At the HSE06+D3 level, tetragonal gallium sulfide (Ga2S3) (I-4m2) shows a calculated minimum direct band gap of 2.86 eV, a density of 3.63 g/cc and an energy above the lowest-energy combination of other phases of 119 meV per atom. Experimentally, Ga2S3 (Cc) has a band gap of 3.2 eV. Experimentally, Ga2S3 (β) has a density of 3.63 g/cm³ (300 K).
At the r2SCAN solubility by mass action in a pair-diffusion simulation level, 19 nm of Si with 6×10²⁰ cm⁻³ P on 1×10¹⁸ cm⁻³ B, after 0.01 s at 1250 °C with 0.4 times the interstitials shows a surface active concentration C_act of 30.4 10¹⁹ cm⁻³.
According to r2SCAN+rVV10, hexagonal ThPt3Al2 intermetallic (P6/mmm) has a density of 13.60 g/cc, an energy above the lowest-energy combination of other phases of 103 meV per atom, a cohesive energy of the solid of 6.44 eV/atom and a DOS(EF) of 0.47 per eV per atom.
At the PBE level, Ba2CaLaSi2 (P-4m2) shows a net spin moment of 0.00 μB per atom.
At the HSE06 level, Al2TeSe (P21/m) shows a calculated minimum direct band gap of 1.90 eV.
At the PBE level, Au(100)|MgO|MnO|MgO at −1% strain shows an electron work function of 3.14 eV, an E_ordering of -36.0 meV, a film stress of -1.47 N/m and a work of separation (WoS) of 1.57 J m⁻².
At the HSE06 level, rhombohedral ordered PbTe0.5S0.5 (R-3m) shows a calculated electronic band gap of 0.96 eV.
At the r²SCAN level, the (010) facet of orthorhombic CaAg intermetallic (Cmcm) shows a surface energy γ of 0.55 J m⁻².
According to r²SCAN, rhombohedral rubidium protactinium oxide (RbPaO3) (R-3) has a net spin moment of 0.00 μB per atom.
According to r²SCAN, cubic PaPt2In intermetallic (Fm-3m) has a net spin moment of 0.00 μB per atom.
According to PBE, tetragonal Th5GeS4 (I4/mmm) has a density of 9.28 g/cc, a cohesive energy of the solid of 6.37 eV/atom and a DOS(EF) of 0.71 per eV per atom.
At the r²SCAN level, monoclinic ordered AgTe0.5S1.5 (Cc) shows an enthalpy of formation of -0.09 eV/atom.
According to r²SCAN, tetragonal Pd4Nd8CaBa3O20 (I4) has a volume per atom of 14.9 A^3/atom.
According to r2SCAN+rVV10, rhombohedral thallium magnesium telluride (Tl2Mg2Te3) (R-3m) has a volume per atom of 30.0 A^3/atom.
At the HSE06 defect energies in mass-action equilibrium level, CuScO2 doped with magnesium (10^20 atoms/cm³) and silver (10^17.4 atoms/cm³) and grown in 10^−0.5 bar of hydrogen at 1100 °C, copper share 1 and anion share 0.45 (remark: hydrogen from H2 or its compound with the anion, whichever gives it the lower chemical potential) shows a thermodynamic supersaturation of -0.0336 eV.
At the PBE level, the HKMG stack (TiC metal, 1.8 nm HfO2 high-k, 0.7 nm SiO2 IL) with 1 Al at the cap plane, 2 N at the O plane and 4 Al at the contact plane shows a work of separation (WoS) of 6.04 J m⁻².